chalcopyrite CuInS2 in I-42d, Pd substituting for In, 1 in 8 by r2SCAN+rVV10 (remark: doubtful: it includes the strain energy of another functional's geometry) -> ΔE$_{sub}$ 1.83 eV
stannite-type Cu$_2$HgSnSe$_4$, Pt incorporated on the Sn sublattice (Pt$_{\mathrm{Sn}}$), substituted fraction x = 1/4 by r2SCAN-L -> ΔE$_{sub}$ 1.54 eV
pentaniobium trisilicide (Nb$_5$Si$_3$) in No. 69, Cr incorporated on the Si sublattice (Cr$_{\mathrm{Si}}$) (9-fold site), substituted fraction x = 1/12 by r2SCAN+rVV10 -> ΔE$_{sub}$ 3.76 eV
Sr$_3$InCrO$_6$ in No. 167, Si incorporated on the In sublattice (Si$_{\mathrm{In}}$), substituted fraction x = 1/4 by DFT-PBEsol (remark: not the ground state) -> ΔE$_{sub}$ -0.35 eV
β-diniobium carbide, Pb incorporated on the Nb sublattice (Pb$_{\mathrm{Nb}}$), substituted fraction x = 1/18 by DFT-HSE06 -> ΔE$_{sub}$ 4.76 eV
TiFe$_3$C in No. 221, Hf incorporated on the Ti sublattice (Hf$_{\mathrm{Ti}}$), substituted fraction x = 1/8 by PET-OMat-S (machine-learned potential) -> ΔE$_{sub}$ -0.14 eV
YbCuSb in No. 36, Bi incorporated on the Sb sublattice (Bi$_{\mathrm{Sb}}$), substituted fraction x = 1/8 by DFT-r2SCAN (remark: doubtful: it includes the strain energy of another functional's geometry) -> ΔE$_{sub}$ 0.50 eV
Y$_2$CoIn$_8$ in No. 65, Lu incorporated on the Y sublattice (Lu$_{\mathrm{Y}}$), substituted fraction x = 1/6 by AM05 (remark: doubtful: it includes the strain energy of another functional's geometry) -> ΔE$_{sub}$ 0.45 eV
HfPdIn in No. 157, Hg incorporated on the In sublattice (Hg$_{\mathrm{In}}$), substituted fraction x = 1/9 by DFT-HSE06 -> ΔE$_{sub}$ 0.35 eV
Sc$_8$SnSb$_5$ in No. 82, As incorporated on the Sb sublattice (As$_{\mathrm{Sb}}$) (site 1 of 2), substituted fraction x = 1/10 by PET-OMAD-S (machine-learned potential) -> ΔE$_{sub}$ -0.53 eV
Sn$_4$AsTe$_7$ in No. 164, P incorporated on the Te sublattice (P$_{\mathrm{Te}}$) (site 4 of 4), substituted fraction x = 1/21 by DFT-r2SCAN (remark: doubtful: it includes the strain energy of another functional's geometry) -> ΔE$_{sub}$ 0.72 eV
ordered Ga$_{0.75}$Al$_{0.25}$Sb in No. 38, Te incorporated on the Sb sublattice (Te$_{\mathrm{Sb}}$) (next to 4 Ga), substituted fraction x = 1/16 by AM05 (remark: doubtful: it includes the strain energy of another functional's geometry) -> ΔE$_{sub}$ 0.34 eV
LiBaAs in No. 187, Sr incorporated on the Ba sublattice (Sr$_{\mathrm{Ba}}$), substituted fraction x = 1/8 by DFT-HSE06 (remark: doubtful: it includes the strain energy of another functional's geometry) -> ΔE$_{sub}$ 0.15 eV
Ti$_2$Si$_3$ in No. 69, Zr incorporated on the Ti sublattice (Zr$_{\mathrm{Ti}}$) (11-fold site), substituted fraction x = 1/12 by DFT-PBEsol -> ΔE$_{sub}$ -0.46 eV
MAX-phase Mo$_2$GaC, Ni incorporated on the Mo sublattice (Ni$_{\mathrm{Mo}}$), substituted fraction x = 1/16 by DFT-PBEsol -> ΔE$_{sub}$ 0.51 eV
A15 V$_3$Ir, Mg incorporated on the vanadium sublattice (Mg$_{\mathrm{V}}$), substituted fraction x = 1/24 by DFT-PBEsol -> ΔE$_{sub}$ 1.50 eV
MnCo2Sn in Fm-3m, Nb substituting for Sn, 1 in 8 by DFT-r2SCAN -> ΔE$_{sub}$ -0.60 eV
silver(II) sulfate (AgSO$_4$) in No. 2, Br incorporated on the S sublattice (Br$_{\mathrm{S}}$), substituted fraction x = 1/6 by PET-OMAD-S (machine-learned potential) -> ΔE$_{sub}$ 7.70 eV
YMnCrSi2 in I-4m2, Cu substituting for Mn, 1 in 5 by SevenNet-l3i5 (machine-learned potential) -> ΔE$_{sub}$ 0.37 eV
Cs2NaBiCl6 in Fm-3m, O substituting for Cl, 1 in 18 by SevenNet-0 (machine-learned potential) -> ΔE$_{sub}$ 1.41 eV
AuCuSn2 in P-1, As substituting for Sn (site 3 of 3), 1 in 12 by optPBE-vdW (remark: doubtful: it includes the strain energy of another functional's geometry) -> ΔE$_{sub}$ 0.42 eV
ordered InP$_{0.4}$Sb$_{0.6}$ in No. 8, Pb incorporated on the In sublattice (Pb$_{\mathrm{In}}$) (site 3 of 5), substituted fraction x = 1/15 by optPBE-vdW -> ΔE$_{sub}$ 0.86 eV
Zn4SeTe3 in P-43m, As substituting for Se, 1 in 4 by PET-OMAD-S (machine-learned potential) -> ΔE$_{sub}$ 1.37 eV
purple plague (AuAl$_2$) in No. 225, Cd incorporated on the Au sublattice (Cd$_{\mathrm{Au}}$), substituted fraction x = 1/8 by WC (remark: doubtful: it includes the strain energy of another functional's geometry) -> ΔE$_{sub}$ 2.03 eV